- TiMoN in Pmn2_1: DFT-r2SCAN e-ph coupling constant 0.486, electronic mean free path at T = 300 K 4.352 nm
- LaYCuZn in F-43m, on the lattice of LaYAgZn: DFT-PBEsol e-ph coupling constant 0.848, electronic mean free path at T = 300 K 2.110 nm
- Nb2Ti2CN3 in P2/m, on the lattice of Nb2Mo2CN3: DFT-PBEsol e-ph coupling constant 0.627, electronic mean free path at T = 300 K 3.335 nm
- Li2RhIn in F-43m, on the lattice of Li2AgIn: DFT-r2SCAN e-ph coupling constant 0.307, electronic mean free path at T = 300 K 11.32 nm
- Cu3Sn in Pm-3m: DFT-r2SCAN e-ph coupling constant 0.299, electronic mean free path at T = 300 K 15.33 nm
- ZrNbVN3 in Cm, on the lattice of TaNbVN3: DFT-PBEsol e-ph coupling constant 0.248, electronic mean free path at T = 300 K 6.251 nm
- ZrNb3C4 in Cmmm: DFT-PBEsol e-ph coupling constant 0.681, electronic mean free path at T = 300 K 4.633 nm
- Y2PdGa in Amm2: DFT-r2SCAN e-ph coupling constant 0.659, electronic mean free path at T = 300 K 2.523 nm